Al3AsSb2 in Cc | DFT-PBE (remark: doubtful: it includes the strain energy of another functional's geometry) | energy relative to the ordered Imm2 structure -2.242 meV per atom
Al5Au6Ag in P3m1 | DFT-PBEsol | cell volume per atom 17 Å³ per atom
TiSiC2 in R3m | DFT-PBE (remark: without LO-TO splitting) | highest phonon wavenumber at q = 0 (without LO–TO splitting) 866 1/cm
PbCdLi2 in Fm-3m | DFT-PBEsol (remark: without LO-TO splitting) | highest phonon wavenumber at q = 0 (without LO–TO splitting) 293 1/cm
Nb7Zr in P2/m, (100) biaxial strain, ε = -0.75% | DFT-PBEsol | lattice parameter along the a axis 2.922 angstrom | b lattice parameter 9.168 angstrom | c-axis length 5.411 angstrom | theoretical density 8.623 g/cm^3 | mean nearest-neighbour distance 2.781 angstrom | min. Nb–1NN distance 2.752 angstrom
Cr3Se4 in C2/m, on the lattice of Ni3Se4 | DFT-PBEsol | density of electronic states g(E) within roughly 0.2 eV on either side of the Fermi level 0.649 states/eV per atom | electron spin polarization in an energy window around EF -13.17 % | maximum site-projected spin moment 2.396 Bohr magnetons
half-Heusler YNiBi in F-43m | r2SCAN+rVV10 | frequency of the lowest Γ-point optical mode (negative values denote imaginary frequencies) 151.7 1/cm
Au4LaKO8 in I-4 | HSE06@PBE | calculated bandgap energy 3.2 eV